{"compound": "MgPd2Zn2Ga2", "space_group": "R-3m", "method": "r2SCAN", "absorption of a small sphere in water (400 to 700 nm) [μm²/μm³]": 17, "absorption of a small sphere in water (700 to 1350 nm) [μm²/μm³]": 2.9}
{"compound": "monoclinic LaPdScSe₃", "space_group": "P2₁/m, #11", "method": "r2SCAN", "electrons per atom (filled shells, Se 4p)": 4.6, "band centre from the Fermi level (filled shells, Se 4p) [eV]": -3.56}
{"compound": "Rb2AgI3", "space_group": "Pnma", "method": "r2SCAN+rVV10", "hole mass (along b) [m_e]": 2.8, "hole mass (along a) [m_e]": 13, "hole mass (along c) [m_e]": 15}
{"compound": "La3Rh4Al7", "space_group": "C2/m", "method": "r2SCAN", "unscreened plasma energy of free electrons [eV]": 3.38, "least unscreened plasma energy over polarisations [eV]": 2.23, "lowest plasmon [eV]": 14.36, "plasmonic quality −ε1/ε2 at 633 nm": 0.29, "sunlight absorbed by an opaque piece [%]": 38, "daylight through a 10 nm film [%]": 24}
{"compound": "CoSn8", "space_group": "P-62m", "method": "r2SCAN", "interband ε2 (3 eV)": 15, "interband ε2 (5 eV)": 4.4}
{"compound": "tetragonal MgHf₂Mn", "space_group": "P4/mmm, #123", "method": "r2SCAN", "nearest neighbours (Hf–Mn) [Å]": 2.72, "nearest neighbours (Mg–Hf) [Å]": 3.11}
{"compound": "tetragonal YSc₃Ga₄", "space_group": "P4/mmm, #123", "method": "r2SCAN", "states at the Fermi level [per eV per atom]": 0.42}
{"compound": "orthorhombic La₃Co₂Ge₃", "space_group": "Cmcm, #63", "method": "r2SCAN", "nearest neighbours (Co–Ge) [Å]": 2.42, "nearest neighbours (La–Ge) [Å]": 2.98, "nearest neighbours (La–Co) [Å]": 3.10}
{"compound": "monoclinic Ag₂SiTe₃", "space_group": "P2₁/c, #14", "method": "r2SCAN+rVV10", "electron density of states mass [m_e]": 1.5, "effective density of conduction states at 300 K [per cm³]": 4.5e+19, "distance to the next conduction band [eV]": 0.18, "hole mass [m_e]": 0.71, "hole density of states mass [m_e]": 1.3, "effective density of valence states at 300 K [per cm³]": 3.9e+19}
{"compound": "monoclinic Ca₂LaAgTe₄", "space_group": "P2/m, #10", "method": "r2SCAN+rVV10", "elastic constant (C46) [GPa]": 5.5}
{"compound": "orthorhombic ordered K₀.₂₅Na₀.₇₅F", "space_group": "Cmmm, #65", "method": "r2SCAN", "formation energy [eV per atom]": -2.90}
{"compound": "orthorhombic Ca₃PdPt₂", "space_group": "Cmmm, #65", "method": "r2SCAN", "states at the Fermi level [per eV per atom]": 0.26}